Calculated properties

4H-silicon carbide, Li at the C position, 4H, [Li_C(k)] = 1×10²⁰ cm⁻³, q = +3, Li atom relaxed off-site, akin to an interstitial–vacancy complex, electron–phonon scattering not included, T = 300 K, BTE-RTA
functional: PBEsol (partly with r2SCAN force constants) + T-matrix and Boltzmann transport
remark: the same calculation in r2SCAN missed its lab check on dopants that give free carriers; the defect's scattering is probably a little low; from a small supercell, whose images affect the defect strongly
frequency below which phonons contribute 50% of κ_L: 2.3 THz
MFP at the 50% point of the phonon thermal conductivity accumulation function: 1800 nm